Calculated properties

According to RPBE//rev-vdW-DF2, the reaction Si3H8* → SiH3SiHSiH3* + H* on Ni/Si-terminated NiSi(111) precovered with 1.9 (EtCp) per nm² (1.54 nm² cell) (remark: not checked against measurements) has a reaction energy E$_{rxn}$, non-interacting separate adsorbates of -1.69 eV. According to optB88-vdW//rev-vdW-DF2, CCHCHCHCO(ads) → CCHCHCHC(ads) + O(ads) on the Ir(100) surface (remark: not checked against measurements) has a reaction energy E$_{rxn}$, non-interacting separate adsorbates of -0.09 eV. At the optB88-vdW//rev-vdW-DF2 level, the reaction N2H4* → NH2NH* + H* on Ru(10-15) precovered with 1.8 (Cp) per nm² (1.69 nm² cell) (remark: not checked against measurements) shows a reaction energy E$_{rxn}$, non-interacting separate adsorbates of -0.56 eV. According to RPBE//rev-vdW-DF2, NH$_{3}$* → NH$_{2}$* + H* on Rh(111) precovered with 3.0 PF$_{3}$/nm² (supercell area of 1.01 nm²) (remark: not checked against measurements) has a reaction energy E$_{rxn}$, non-interacting separate adsorbates of 0.39 eV. According to rev-vdW-DF2 on r²SCAN+rVV10 geometries, the reaction Zn-O + NH3 → Zn-NH2 + H-O of one molecule with one Zn-O bond in glassy ZnSnO$_{3}$ (at one 1.96 Å bond picked for a low product, with the attacked Zn bonded to 4 O, and the leaving O to 3 Zn and 1 Sn at angles of 98°, 109° and 148° to the bond) (remark: the same calculation in r2SCAN+rVV10 missed its lab check on reaction energies; a learned potential made the glass; other bonds change too; the search is unsure in glasses with a metal; the attacked bond doesn't fully break; includes a lasting rearrangement of the glass) has a Δ$_{r}$E relative to the infinitely separated molecule and glass, negative if exoergic of 0.24 eV. According to r²SCAN+rVV10, the etch step *PH2 + *PH → *P + PH3(g) (PH3 forming from PH2 and a neighbouring PH; once the site has reacted with 3 HBr) on bare InP(110) (1.47 nm² cell) (remark: not checked against measurements; the initial surface may have a lower form; the reference surface relaxed to a lower form) has a reaction energy with the products still adsorbed of 0.64 eV. At the RPBE//rev-vdW-DF2 level, AlH(CH$_{3}$)$_{2}$* ⟶ AlH(CH$_{3}$)* + CH$_{3}$* on Al/Ni-terminated NiAl(110) with a CH$_{2}$CHCH$_{2}$ areal density of 3.2 per nm² (supercell area of 0.94 nm²) (remark: this method puts whole depositions too far uphill) shows a reaction energy E$_{rxn}$, non-interacting separate adsorbates of 0.00 eV. At the rev-vdW-DF2 level, SiH$_{2}$I* dissociation to SiHI* + H* on the CoSi$_{2}$(110) surface exposing both Co and Si (remark: not checked against measurements) shows a reaction energy E$_{rxn}$, non-interacting separate adsorbates of 0.00 eV.